First-principles data

Formula, Space group, System, Method, Remark, Result
In₇P₂As₄Sb, P1, -, DFT-HSE06, -, computed ε(lowest unoccupied) − ε(highest occupied) 0.000 eV
ordered Hg₀.₈₇₅Zn₀.₁₂₅Te, Amm2, "neutral point defect Va(Hg) (site 4 of 4), supercell size: 32 atoms", r2SCAN+D3(BJ)-ATM, -, computed ε(lowest unoccupied) − ε(highest occupied) 0.000 eV
V₂FeAg₂KO₈, P3̄, "neutral antisite vanadium on the silver sublattice, supercell size: 42 atoms", DFT-HSE06, not the ground state, computed ε(lowest unoccupied) − ε(highest occupied) 0.178 eV; cell spin magnetic moment 15 μB; maximum spin magnetic moment on a single atom 3.800 μB
ordered HgS₀.₁₂₅Te₀.₈₇₅, Fmm2, "neutral point defect Oᵢ, supercell size: 32 atoms", SG4, -, computed ε(lowest unoccupied) − ε(highest occupied) 0.000 eV